compound & space group & system & functional & remark & E$_{vac}$ − E$_{CBM}$ [eV] & expt. \\
\hline
lithium hexafluorotitanate & P4$_{2}$/mnm & (001)-oriented surface, 8.9 Å film & PBEsol & - & 3.64 & - \\
Mg$_{2}$ZnSi$_{3}$N$_{6}$ & Cm & (010)-oriented surface, 13.8 Å film & PW91 & - & 3.38 & - \\
YAl$_{2}$N$_{3}$ & Cmc2$_{1}$ & (110)-oriented surface, 15.0 Å film & HSE06@PBE & - & 1.40 & - \\
ordered Sc$_{0.6}$Ga$_{0.4}$N & I4/mmm & (110)-oriented surface, 6.6 Å film & PBEsol & - & 3.18 & - \\
cubic rubidium borohydride & F$\bar{4}$3m & (001)-oriented surface, 17.4 Å film & PBE & - & 0.91 & - \\
Sb2SSeTe & R3m & sheet, 2 layers & PBE+D3(BJ) & doubtful & 4.49 & - \\
Li2ScBiS4 & C2/m & (010) surface, 5.7 Å film & LDA & - & 4.35 & - \\
ordered HfS$_{1.25}$Se$_{0.75}$ & Cm & nanosheet, 2 layers & rev-vdW-DF2 & - & 5.30 & - \\
ordered Ge$_{0.25}$Si$_{0.75}$ & Pmn2$_{1}$ & (100)-oriented surface, 7.8 Å film, hydrogen-capped & r2SCAN & - & 3.00 & - \\
ordered Cd$_{0.5}$Zn$_{0.5}$Cl$_{2}$ & C2/m & nanosheet, 2 layers & HSE06@PBE & - & 3.57 & - \\
gallium selenide & - & nanosheet & r2SCAN & - & 3.84 & - \\
BiSbSTe$_{2}$ & - & nanosheet & PBE & doubtful & 3.96 & - \\
tungsten disulfide & - & nanosheet & revTPSS & - & 3.92 & - \\
indium nitride & F$\bar{4}$3m & (110)-oriented surface, 7.1 Å film & LDA & - & 4.99 & InN (P63mc): electron affinity = 5.7 eV \\
SnSi3 & R3m & (11-20) surface, 10.2 Å film, hydrogen-capped & rVV10 & - & 3.72 & - \\
4H-tin disulfide & - & nanosheet, 4 layers & HSEsol & doubtful & 5.25 & SnS2 (P-3m1): electron affinity = 4.24 eV \\
NaLiSe & F$\bar{4}$3m & (110)-oriented surface, 4.6 Å film & SCAN & doubtful: the cells may differ in a second way, such as a distortion that only some of them made, so their differences needn't come from the stated change & 1.63 & - \\
BP & P63/mmc & sheet, 1 layer & HSE06 & - & 4.07 & - \\
GeSiN$_{2}$O & Cc & (010)-oriented surface, 5.6 Å film & PBE & - & 4.24 & - \\
Ga$_{3}$AlP$_{3}$As & Cm & (010)-oriented surface, 5.9 Å film & PBE & - & 4.91 & - \\
NbSe$_{2}$Br$_{2}$ & - & nanosheet & HSE06@PBE & - & 3.76 & - \\
magnesium telluride & - & (110) surface slab, about 12 Å thick, with Se for the outermost Te & PW91 & - & 3.99 & - \\
InGaPSb & R3m & (11$\bar{2}$0)-oriented surface, 4.3 Å film & PBE & - & 3.67 & - \\
PbSnSeTe & R3m & (11$\bar{2}$0)-oriented surface, 4.5 Å film & PBE & - & 3.57 & - \\
Na$_{2}$Ag$_{3}$Cl$_{5}$ & C2/m & (010)-oriented surface, 7.9 Å film & r2SCAN & - & 2.96 & - \\
cesium triiodide & Pnma & (001)-oriented surface, 5.2 Å film & PBE & - & 4.00 & - \\
W$_{2}$MoS$_{5}$Se & Cm & nanosheet, 1 layer & LDA & doubtful & 4.31 & - \\
ordered Ge$_{0.875}$Si$_{0.125}$ & C2/m & (110)-oriented surface, 13.0 Å film, hydrogen-capped & PBE+D3 & - & 3.86 & - \\
BiSb$_{3}$Se$_{3}$Te$_{3}$ & - & nanosheet & PBE & doubtful & 4.65 & - \\
Cd$_{4}$ZnS$_{3}$Se$_{2}$ & Imm2 & (100)-oriented surface, 4.1 Å film & LDA & - & 3.88 & - \\
NaLiAl2S4 & P3m1 & (11-20) surface, 9.6 Å film & PBE+D3 & - & 3.60 & - \\
ordered Mg$_{0.5}$Zn$_{0.5}$Cl$_{2}$ & - & nanosheet & revPBE+D3(BJ) & - & 2.97 & - \\